Formula & Symmetry & System & Method & Result \\
\hline
silicon & #206 & As_Si, substitution level 1/64 & r2SCAN+rVV10 & calculated occupied-unoccupied gap 0.000 eV \\
Li17CoO18 & Cm & close pair & WC & calculated occupied-unoccupied gap 0.164 eV \\
CaMg6O8V & #123 & Va_Mg^× (site 1 of 3), supercell size: 32 atoms & HSE06 & calculated occupied-unoccupied gap 2.869 eV; total spin moment m_s of the cell 4 Bohr magnetons; largest single-site spin moment (m_max) 1.854 Bohr magnetons \\
α-La2O9W2 & - & Cd_La (site 2 of 2), substitution level 1/4 & DD-r2SCANH & calculated occupied-unoccupied gap 2.931 eV; total spin moment m_s of the cell 1 Bohr magnetons; largest single-site spin moment (m_max) 0.552 Bohr magnetons \\